Within hybrid DFT (HSE06), a S_O-V_Si pair in α-quartz SiO2 (P3221) (charge -1, spin 1/2, about C1 symmetry, nucleus: S with 1 O at 1.63 Å and 1 Si at 2.26 Å, part of the defect and with the most spin) (remark: this charge is never the stable one; the isotropic part lacks core polarization) is found to have a principal ³³S hyperfine value (smallest in size) of 7.37 MHz, a principal ³³S hyperfine value (middle in size) of 12.1 MHz and a principal ³³S hyperfine value (largest in size) of 204 MHz.